Simulation summary

compound  case  method  remark  result
clean Cu(100)  reaction Ru(EtCp)2 → C14H17Ru* + H* (by C-H scission; Ru(EtCp)2 = bis(ethylcyclopentadienyl)ruthenium), 1.01 nm² supercell  rev-vdW-DF2//r2SCAN+rVV10  not checked against measurements  E(adsorbed products) − E(separated reactants) -0.58 eV
model native oxide of Mo: a-MoO₃, 4.1 OH nm⁻²  reaction O-H* + MoO2Cl2 → O-MoO2Cl* + HCl at a full inhibitor layer of bis(dimethylamino)dimethylsilane (bound by SiMe2(NMe2)2 + H* → SiC4H12N* + C2H7N; 2.0 per nm²), 1.46 nm² slab cell, gas phase at 10 Pa  transition-state theory on HSE06-D3(BJ)//r2SCAN+rVV10  not checked against measurements; from a constrained structure, not a true saddle; one patch of a glass that a learned potential made; with estimated vibrations  log10 of the net turnover frequency in s⁻¹ at 250 °C, neglecting competing reactions -3.6; log10 of the net turnover frequency in s⁻¹ at 400 °C, neglecting competing reactions -3.0; log10 of the net turnover frequency in s⁻¹ at 550 °C, neglecting competing reactions -2.6
a-HfO₂ with an OH site density of 6.7 sites/nm²  reaction [C3H4F3S]* + HfCl4 → Cl* + [C3H4F3S]HfCl3 at a full inhibitor layer of CF3C2H4SH (bound by CF3C2H4SH + OH* → C3H4SF3* + H2O; 3.3 per nm²), less one molecule per cell,, 1.19 nm² slab cell, gas phase at 10 Pa  transition-state theory on r2SCAN+rVV10  not checked against measurements; from a constrained structure, not a true saddle; in the adsorbed product the ligand only bridges to the surface; one patch of a glass that a learned potential made; the constraint may raise the top; the products lie above the transition state; with estimated vibrations  log10 of the net turnover frequency in s⁻¹ at 150 °C, neglecting competing reactions -7.2; log10 of the net turnover frequency in s⁻¹ at 250 °C, neglecting competing reactions -2.9; log10 of the net turnover frequency in s⁻¹ at 350 °C, neglecting competing reactions -0.8
(0001) surface of β-Si₃N₄ bearing 6.0 Si-H bonds and 6.0 NH groups per square nanometer  reaction Ru(tmm)(CO)3 → Ru(tmm)(CO)2* + CO (Ru(tmm)(CO)3 = tricarbonyl(trimethylenemethane)ruthenium), 1.50 nm² slab cell, gas phase at 10 Pa  transition-state theory on rev-vdW-DF2//r2SCAN+rVV10  this method missed its lab check on sticking probabilities; from a constrained structure, not a true saddle; with estimated vibrations  log10 of the net turnover frequency in s⁻¹ at 150 °C, neglecting competing reactions -16.6; log10 of the net turnover frequency in s⁻¹ at 250 °C, neglecting competing reactions -13.8; log10 of the net turnover frequency in s⁻¹ at 350 °C, neglecting competing reactions -11.8; log10 of the net turnover frequency in s⁻¹ at 450 °C, neglecting competing reactions -10.3
clean W(110)  reaction HfCl4 → HfCl3* + Cl* at a full inhibitor layer of octylphosphonic acid (bound by OctPO3H2 → PC8H18O3* + ½ H2; 5.4 per nm²), 1.48 nm² supercell  rev-vdW-DF2//r2SCAN+rVV10  not checked against measurements; a higher saddle may lie on the way; from a constrained structure, not a true saddle; includes a rearrangement of the surface; the inhibitors move aside, over an unknown barrier  energy of the transition state with respect to the separated reactants 1.95 eV; activation energy from the adsorbed state 2.39 eV; change in transition-state energy due to the inhibitor (inhibited − uninhibited, most favorable site on each) 4.57 eV
(110) face of silicon in which every outermost atom carries one hydrogen atom  reaction Si-H* + Si3H8 → Si-SiH2(SiH3)* + SiH4, 1.25 nm² supercell  HSE06-D3(BJ)//r2SCAN+rVV10  not checked against measurements  E(adsorbed products) − E(separated reactants) -0.65 eV; reaction energy from the separated reactants to the separated products -0.40 eV; gaseous product desorption energy 0.25 eV
a-Al₂O₃ (7.2 OH/nm²) bearing O-Ru(EtCp)* formed by O-H* + Ru(EtCp)(NC4H4) → O-Ru(EtCp)* + C4H4NH  reaction Ru(EtCp)* + H2 → RuH(EtCp)* + H* (with that H on an atom that held the fragment), 1.11 nm² supercell  r2SCAN+rVV10  one patch of a glass that a learned potential made; the precursor's own reaction is doubtful; the reference surface relaxed to a lower form; the slab has a lower form  Bader atomic charge of the O atom taking part in the reaction, at the transition state -1.57 e; Bader atomic charge of the Ru atom taking part in the reaction, at the transition state 0.73 e
Mo(110) surface covered by half a monolayer of oxygen on triply coordinated sites in a (2×1) pattern  MoCl5 adsorbed on a full inhibitor layer of butanethiol (bound by BuSH → C4H9S* + ½ H2; 5.0 per nm²), 1.82 nm² supercell  transition-state theory on optB88-vdW//r2SCAN+rVV10  not checked against measurements; each molecule is taken to wait as the bound ion; the adsorbed precursor is ionized, so this holds only at about one per cell; with estimated vibrations  Arrhenius activation energy E_a,des for desorption of the intact molecule, T = 400 °C 1.42 eV; log10 of the molecular desorption rate constant in s⁻¹ at 250 °C 3.2; log10 of the molecular desorption rate constant in s⁻¹ at 400 °C 6.2; log10 of the molecular desorption rate constant in s⁻¹ at 550 °C 8.2
bare Ir(111)  bis(ethylcyclopentadienyl)ruthenium adsorbed on a full inhibitor layer of aniline (bound by aniline → aniline*; 1.3 per nm²), 1.59 nm² cell  r2SCAN+rVV10  -  shortest H–Ir distance between the molecule and the surface (H in the molecule, Ir in the surface) 2.37 Å; precursor Ru height above the top non-hydrogen atom of the undisturbed layer 2.3 Å; q_Bader of the adsorbed molecule -0.06 e
bare Ru(0001)  (cyclopentadienyl)tris(dimethylamido)hafnium adsorbed on a full inhibitor layer of butyl(dimethylamino)dimethylsilane (bound by SiMe2(nBu)(NMe2) → SiC8H20N* + ½ H2; 1.9 per nm²), 1.57 nm² cell  transition-state theory on r2SCAN+rVV10  not checked against measurements; with estimated vibrations  Arrhenius activation energy E_a,des for desorption of the intact molecule, T = 250 °C 0.66 eV; log₁₀ of the Arrhenius prefactor for desorption of the intact molecule, in s⁻¹, at 250 °C 19.1; log10 of the molecular desorption rate constant in s⁻¹ at 150 °C 11.2; log10 of the molecular desorption rate constant in s⁻¹ at 250 °C 12.7
methyl-terminated amorphous SiO₂ with residual OH (2.8 Si-CH₃ and 1.4 OH per nm²), a model of SiOCH  bis(1-dimethylamino-2-propoxo)copper adsorbed on a full inhibitor layer of (dimethylamino)trimethylsilane (bound by SiMe3(NMe2) + H* → SiC3H9* + C2H7N; 0.7 per nm²), 1.45 nm² supercell  ωB97M-V//r2SCAN+rVV10  not checked against measurements; one patch of a glass that a learned potential made; the slab may have a lower form  molecular adsorption energy (negative if bound) -1.00 eV
bare TiN(100)  reaction [C4H7O2]* + Ru(EtCp)2 → EtCp* + [C4H7O2]Ru(EtCp)* (Ru(EtCp)2 = bis(ethylcyclopentadienyl)ruthenium) at a full inhibitor layer of butanoic acid (bound by nPrCOOH → C4H7O2* + ½ H2; 5.6 per nm²), less one molecule per cell,, 1.78 nm² cell  optB88-vdW//r2SCAN+rVV10  not checked against measurements; a lower path may exist; from a constrained structure, not a true saddle  energy of the transition state with respect to the separated reactants 4.86 eV; activation energy from the adsorbed state 5.81 eV
bare TiC(100)  reaction Ru(tmm)(CO)3 → Ru(tmm)(CO)2* + CO* (Ru(tmm)(CO)3 = tricarbonyl(trimethylenemethane)ruthenium), 1.21 nm² cell, gas at 10 Pa  transition-state theory on optB88-vdW//r2SCAN+rVV10  r2SCAN+rVV10 missed its lab check on sticking probabilities; a lower, reacted state exists; the product can fall back, so it assumes a further step that takes 1 s  log10 of the net turnover frequency in s⁻¹ at 150 °C, neglecting competing reactions -5.4; log10 of the net turnover frequency in s⁻¹ at 250 °C, neglecting competing reactions -7.0; log10 of the net turnover frequency in s⁻¹ at 350 °C, neglecting competing reactions -8.6; log10 of the net turnover frequency in s⁻¹ at 450 °C, neglecting competing reactions -9.7
bare cubic TaN(100), distorted  (benzene)(1,3-cyclohexadiene)ruthenium adsorbed, 1.54 nm² slab cell, gas phase at 10 Pa  transition-state theory on rev-vdW-DF2//r2SCAN+rVV10  not checked against measurements; a structure isn't fully relaxed; crowded by its periodic images; its electronic state is in doubt; the adsorbed molecule has a nearly broken bond; the ideal slab's distortion is peculiar to this cell  log10 of the equilibrium fractional coverage of the molecular (non-dissociated) precursor state at 250 °C, ignoring its reactions 0.0
hydroxylated rutile SnO₂(110), with 4.7 terminal OH and 4.7 bridging OH per nm²  reaction O-H* + Ru(tmm)(CO)3 → O-Ru(CO)3(tmm·H)* (Ru(tmm)(CO)3 = tricarbonyl(trimethylenemethane)ruthenium), 1.29 nm² slab cell, gas phase at 10 Pa  transition-state theory on optB88-vdW//r2SCAN+rVV10  r2SCAN+rVV10 missed its lab check on sticking probabilities; a lower path may exist; other bonds change too; sensitive to the slab's thickness  Arrhenius E_a of the reaction from the adsorbed state at 250 °C 1.06 eV; lg(k/s⁻¹) for the reaction starting from the adsorbed state, 250 °C 2.0; log k_b (base 10, backward reaction, s⁻¹) at 250 °C 4.8; log10 of the forward rate per site in s⁻¹ at 250 °C, ignoring the reverse reaction -5.6
hydroxyl-covered wurtzite ZnO(0001) (bridging OH coverage 5.6 nm⁻²)  reaction O-[C3H9Si]* + Ru(EtCp)2 → O-Ru(EtCp)* + [C3H9Si]EtCp (Ru(EtCp)2 = bis(ethylcyclopentadienyl)ruthenium) at a full inhibitor layer of (dimethylamino)trimethylsilane (bound by SiMe3(NMe2) + H* → SiC3H9* + C2H7N; 2.8 per nm²), 1.44 nm² supercell  optB88-vdW//r2SCAN+rVV10  not checked against measurements; from a constrained structure, not a true saddle; the polar slab has an unscreened field  energy of the transition state with respect to the separated reactants 5.23 eV; activation energy from the adsorbed state 5.89 eV
clean Rh(111)  tricarbonyl(trimethylenemethane)ruthenium adsorbed on a full inhibitor layer of (dimethylamino)trimethylsilane (bound by SiMe3(NMe2) → SiC5H14N* + ½ H2; 2.0 per nm²), less one molecule per cell,, 0.99 nm² supercell  optB88-vdW//r2SCAN+rVV10  not checked against measurements; crowded by its periodic images; its electronic state is in doubt; r2SCAN+rVV10's magnetism here may be an artefact; the inhibitors move aside, over an unknown barrier  molecular adsorption energy (negative if bound) -2.73 eV
bare C54-TiSi2(001)  H2O adsorbed on a full inhibitor layer of aniline (bound by aniline → C6H6N* + H*; 4.5 per nm²), 1.57 nm² cell, gas at 10 Pa  transition-state theory on optB88-vdW//r2SCAN+rVV10  r2SCAN+rVV10 missed its lab check on layers' densities and losses; the slab has a lower form  log10 of the equilibrium fractional coverage of the molecular (non-dissociated) precursor state at 250 °C, ignoring its reactions -4.8
clean Cu(111) compared with amorphous HfO₂ with an OH density of 6.7 nm⁻²  initial uptake of dimethylbis(methylcyclopentadienyl)hafnium with no inhibitor, 10 Pa precursor partial pressure  transition-state theory on r2SCAN+rVV10 (no better than guessing on published processes)  this method missed its lab check on sticking probabilities; first steps on ideal surfaces, not a film's selectivity; one patch of a glass that a learned potential made; the limits are for a further step that takes 1 s or no time; this approach missed its lab check on selectivity; uptake on Cu(111) may be too high; uptake on HfO2 is rough  lower bound on the orders of magnitude by which uptake is faster on Cu(111) than on HfO₂ at 150 °C -4.6; lower bound on the orders of magnitude by which uptake is faster on Cu(111) than on HfO₂ at 250 °C -2.0; lower bound on the orders of magnitude by which uptake is faster on Cu(111) than on HfO₂ at 350 °C -1.3; upper bound of log_10(r_Cu(111)/r_HfO₂), r = uptake rate, at 150 °C 1.5; upper bound of log_10(r_Cu(111)/r_HfO₂), r = uptake rate, at 250 °C 0.4; upper bound of log_10(r_Cu(111)/r_HfO₂), r = uptake rate, at 350 °C 0.5
hydroxylated m-ZrO₂(1̄11) surface (4.5 bridging OH/nm²)  bis(acetylacetonato)dicarbonylruthenium adsorbed, 1.33 nm² supercell  HSE06-D3(BJ)//r2SCAN+rVV10  not checked against measurements; crowded by its periodic images; includes a rearrangement of the surface; the adsorbed molecule has a nearly broken bond  molecular adsorption energy (negative if bound) -2.32 eV
OH-terminated disordered RuO₂ layer on Ru(0001) at 3.8 OH/nm², modelling native ruthenium oxide  reaction MoCl5 → MoCl4* + Cl* at a full inhibitor layer of acetylacetone (enol) (bound by Hacac + OH* → C5H7O2* + H2O; 2.5 per nm²), 1.57 nm² slab cell, gas phase at 10 Pa  transition-state theory on optB88-vdW//r2SCAN+rVV10  not checked against measurements; its electronic state is in doubt; one patch of a glass that a learned potential made; with estimated vibrations  Arrhenius E_a of the reaction from the adsorbed state at 400 °C 0.71 eV; lg(k/s⁻¹) for the reaction starting from the adsorbed state, 400 °C 7.9; log k_b (base 10, backward reaction, s⁻¹) at 400 °C 4.7; log10 of the forward rate per site in s⁻¹ at 400 °C, ignoring the reverse reaction 4.1